DFT results

Cu3Al5 in C2/m, (100) surface, 13.9 Å film by MS-PBEl (remark: doubtful: it includes the strain energy of another functional's geometry) → surface formation energy 1.17 J m⁻²
VMo<sub>3</sub>SeTe<sub>7</sub> in P3m1, substitutional As impurity at the Te site (As<sub>Te</sub>) (site 6 of 7), 1 out of 21 by rVV10 → substitutional energy 0.63 eV
Ti<sub>5</sub>Si<sub>3</sub> in P6<sub>3</sub>/mcm, substitutional Al impurity at the Si site (Al<sub>Si</sub>), 1 out of 18 by r2SCAN → lattice parameter a 7.459 angstrom, unit-cell edge length c 5.119 angstrom, mean dopant-site bond length (CN = 11) 2.743 angstrom, per-atom volume change ΔV/V<sub>0</sub> 0.549 %
wadsleyite (Mg2SiO4) in Imma, Pt substituting for Si, 1 in 8 by r2SCAN+rVV10 → substitutional energy 10.85 eV
Sr<sub>3</sub>BaPBr<sub>5</sub> in Imm2 by r2SCAN (remark: doubtful: the cell and its end members may not have kept one structure) → ΔH<sub>mix</sub> relative to Sr<sub>4</sub>PBr<sub>5</sub> (C2/m) and Ba<sub>4</sub>PBr<sub>5</sub> (C2/m) -1.591 meV per atom
La3Te2S in P-3m1, neutral S vacancy, 24-atom cell by PBEsol → near-Fermi-level density of states (DOS, window half-width ≈ 0.4 eV) 0.683 states/eV per atom
SnC in C2/m by r2SCAN → calculated band gap 0.00 eV
Nb<sub>3</sub>TiCN<sub>3</sub> in R3m, (11-20) facet, 7.7 Å thick film by optB88-vdW → near-Fermi-level density of states (DOS, window half-width ≈ 0.2 eV) 0.414 states/eV per atom
CrNa<sub>2</sub>KO<sub>4</sub> in I-42m by PBEsol (remark: without LO-TO splitting) → highest optical phonon frequency at Γ 802 1/cm
VTiZrSe<sub>6</sub> in Cm by rVV10 → calculated band gap 0.00 eV
CuAgLa<sub>2</sub> in P4/mmm, (110) facet, 13.1 Å thick film by HSE06 → calculated band gap 0.00 eV
GaIn<sub>2</sub>N<sub>3</sub> in Cc, neutral interstitial Li atom (Li<sub>i</sub>), 36-atom supercell, referenced to the pure elements by r2SCAN → E<sub>f</sub> 0.82 eV
Sc2Rh4ZnSn in R-3m, (10-10) surface, 6.4 Å film by optPBE-vdW → near-Fermi-level density of states (DOS, window half-width ≈ 0.2 eV) 0.495 states/eV per atom
Ti<sub>2</sub>NiO<sub>5</sub> in Cmcm, (001) facet, 4.9 Å thick film by HISS → valence band maximum below the vacuum level 7.37 eV
ScSbS<sub>3</sub> in P2<sub>1</sub>/m by r2SCAN+rVV10 → V/N 23.3 Å^3/atom
Zn<sub>2</sub>Ag<sub>2</sub>Ca in I4/mmm, (100) facet, 6.3 Å thick film by LDA (remark: doubtful: it includes the strain energy of another functional's geometry) → surface formation energy 1.02 J m⁻²
keatite (SiO<sub>2</sub>) in P4<sub>3</sub>2<sub>1</sub>2, substitutional Fe impurity at the Si site (Fe<sub>Si</sub>) (site 1 of 2), 1 out of 12 by DD-r2SCANH (remark: doubtful) → calculated widest gap in the density of states around E<sub>F</sub> 4.106 eV [expt.: undoped SiO2 (amorphous, fused silica): band gap = 8.9 eV]
CuBa<sub>2</sub>O<sub>3</sub> in Immm, substitutional P impurity at the Cu site (P<sub>Cu</sub>), P doping level: 20% by rVV10 (remark: doubtful: the average over energy may be far from the value at the Fermi level itself, and can even change the other way) → near-Fermi-level density of states (DOS, window half-width ≈ 0.4 eV) 0.133 states/eV per atom
Sc<sub>4</sub>AsP<sub>2</sub>Se in P4/mmm by HSE06 → bulk modulus 100 GPa
ZrTa7C4 in P3m1 by HSE06 → calculated band gap 0.00 eV
As<sub>2</sub>SSe<sub>2</sub> in C2/m, substitutional I impurity at the Se site (I<sub>Se</sub>) (3-fold site), 1 out of 12 by LDA (remark: doubtful: it includes the strain energy of another functional's geometry) → substitutional energy 0.38 eV
AuBa<sub>2</sub>O<sub>2</sub>I in R-3m, neutral Au vacancy (V<sub>Au</sub>), 24-atom supercell, referenced to the pure elements by PBEsol → E<sub>f</sub> 1.85 eV
Pd<sub>4</sub>Te in P-42<sub>1</sub>c by MACE-MPA-0 (machine-learned potential) → V/N 17.5 Å^3/atom
NbTaTi<sub>3</sub> in C2/m, (110) facet, 9.6 Å thick film by BEEF-vdW → workfunction 3.85 eV